First-principles data

According to HISS, TiZrTaSe6 [P3m1] has a computed band gap of 0.0 eV.

According to SevenNet-0 (machine-learned potential), La3Pd4Hg4 [Immm] has a bulk modulus of 77 GPa.

At the optB88-vdW level, Sc₅SeP₄ [R-3m] shows a density of states within about 0.2 eV of the Fermi level of 0.237 states/eV per atom.

According to HSE06, Hf₅Cd₄Al [P4/mmm] has a volume of 21 Å³ per atom.

According to PBEsol, MgTiF₆ [P-31c] (uniaxial strain ∥ [0001]: +1.5%) has an energy relative to the unstrained cell of 0.803 meV/atom and a uniaxial stress, positive in tension of 1.411 GPa.

At the rVV10 level, ZrTaSe2Te2 [P-3m1] (at 1 GPa) shows a density of states within about 0.2 eV of the Fermi level of 0.508 states/eV per atom.

At the r2SCAN+rVV10 level, WPd₂Se₆ [C2/m] shows a volume of 21 Å³ per atom.

At the BEEF-vdW level, C₅RuSe₅ [C2/c] (at a pressure of 8 GPa) shows a mean electron effective mass of 0.73 electron masses.

According to r2SCAN, In₃Al₂As₂Sb₃ [R3m] (-2% equibiaxial strain in (0001)) has a strain normal to the (0001) plane of 1.128 %.

At the PBEsol level, Pt2CuZn [Pmmm] shows a density of 15.83 g/cm³, a mean distance to the nearest neighbour of 2.631 Å, a lattice constant a of 2.798 Å, a lattice constant b of 3.483 Å, a lattice constant c of 5.586 Å and a shortest distance from Pt to another atom of 2.627 Å.

According to LDA, HfTiO₄ [Pm] has a hole mass (harmonic mean over directions) of 1.309 m_e.

At the r2SCAN level, Ti₂Nb₂NiAl₇ [Imm2] shows a formation energy of -0.4 eV per atom.

At the PET-OMat-S (machine-learned potential) level, a nanosheet of SnS₂ (biaxial strain ε_∥ = +1%) shows an energy relative to the unstrained cell of 2.057 meV/atom and a mean in-plane stress, positive in tension of 0.815 N/m.

At the PET-MAD-S 1.6+D3(BJ) (machine-learned potential) level, Al3B2Sb5 [I-4m2] (-4.5% biaxial strain in the (001) plane) shows a volume of 23 Å³ per atom.

At the r2SCAN level, Li₈WSe₃O₁₆ [P2] shows a mean electron effective mass of 1.14 electron masses.

At the WC level, MgCdBe₂Te₄ [P3m1] shows a computed smallest direct gap of 1.531 eV.

At the PBEsol+SOC level, PuNi₅ [P6/mmm] (+0.5% equibiaxial strain in (0001)) shows a computed band gap of 0.0 eV.

At the PBEsol level, Hf₂Zr₂Pt₃Au [P1] shows a volume of 19 Å³ per atom.

According to PBEsol, In3GaP3As [P3m1] has a volume of 25 Å³ per atom.

At the Stillinger-Weber (force field) level, Cd₂Hg₄S₃Se₃ [P3m1] (+2.4% equibiaxial strain in (0001)) shows an energy relative to the unstrained cell of 10.08 meV/atom and a mean in-plane stress, positive in tension of 2.488 GPa.

According to PBEsol, Cr₂Cu₃Ge [P6₃/mmc] (remark: not the ground state) has a density of states within about 0.4 eV of the Fermi level of 0.787 states/eV per atom, a spin polarisation near the Fermi level of 27.24 % and a largest spin moment on one atom of 3.254 μB.

According to PBEsol, Nb₅Pb [Cmmm] has a density of states within about 0.2 eV of the Fermi level of 0.843 states/eV per atom, a shear modulus (Hill average) of 54.08 GPa, a Young's modulus (Hill average) of 146.7 GPa, a Poisson's ratio (Hill average) of 0.356, a longitudinal speed of sound in a polycrystal of 4.886 km/s and a transverse speed of sound in a polycrystal of 2.312 km/s.

According to r2SCAN, Pb5CdSe6 [C2/m] has a hole mass (harmonic mean over directions) of 0.471 m_e.

According to BEEF-vdW, Eu4PdCuZn2 [P-6m2] has a volume of 30 Å³ per atom.